First-principles data

formula & system & method & remark & slope of the formation energy with tensile biaxial strain in the (001) plane (charge +1, Fermi level at the valence band top) [meV/%] & slope of the formation energy with tensile strain under uniaxial stress along [100] (charge +1, Fermi level at the valence band top) [meV/%] \\
\hline
sapphire (Al2O3) & interstitial Fe atom (Fe(i)), lowest-energy configuration for each charge state & DFT (r2SCAN) & the supercell may bias an open shell's anisotropy; not checked against measurements & -144 & -51 \\